At the DD-PBE0 on HSE06 geometries level, a V_In center in monoclinic IGZO (InGaZnO4) (space group P2/m, No. 10) (Ga and Zn ordered in rows, charge 0, spin 1/2, on the In site with 6 O at a mean 2.19 Å, about C1 symmetry, nucleus: In with 6 O at 2.08 to 2.41 Å, 2.41 Å from the atom with the most spin) (remark: the state is in doubt; the isotropic part lacks core polarization) shows an isotropic ¹¹⁵In hyperfine coupling a of -21.6 MHz and an axial ¹¹⁵In hyperfine coupling b (A∥ = a + 2b) of -0.54 MHz.
According to r2SCAN on HSE06 geometries, interstitial N in bixbyite In2O3 (space group Ia-3) (charge 0, spin 1/2, about C1 symmetry, nucleus: In with 5 O at 2.12 to 2.24 Å and 1 N at 2.16 Å, 2.16 Å from the atom with the most spin) (remark: the isotropic part lacks core polarization) has an isotropic ¹¹⁵In hyperfine coupling a of -68.6 MHz and an axial ¹¹⁵In hyperfine coupling b (A∥ = a + 2b) of 6.22 MHz.